Simulation summary

## rhombohedral Bi2Te3 (R-3m), Rh on Bi's site
DFT-HSE06 results
distance from the Rh atom to its nearest neighbour, Te (charge 0): 2.67 Å
displacement of the Rh atom from the lattice site (charge 0): 0.36 Å